First-principles data

amorphous InGaZnO4, Ga atom (bonded to 5 O at 1.86 to 2.27 Å), defect-free, quenched sample 7; r2SCAN meta-GGA (remark: such values missed their lab check; a learned potential made the glass); C_Q (e²qQ/h) of ⁷¹Ga 18.6 MHz; asymmetry η_Q of the quadrupole coupling tensor 0.56
non-crystalline Ga2O3, Ga atom (with a share of the trapped electrons; neighbours O at 1.90, 1.94, 2.07 and 2.34 Å; nearest metal Ga at 2.46 Å; 1.66 Å from the defect) at an O vacancy (charge 0; the missing O was bonded to 3 Ga; nearest metals Ga at 1.1 Å, Ga at 1.7 Å, Ga at 2.6 Å, Ga at 3.1 Å and Ga at 3.5 Å); HSE06 on r2SCAN geometries (remark: such values missed their lab check; a learned potential made the glass); C_Q (e²qQ/h) of ⁷¹Ga -26.7 MHz; asymmetry η_Q of the quadrupole coupling tensor 0.55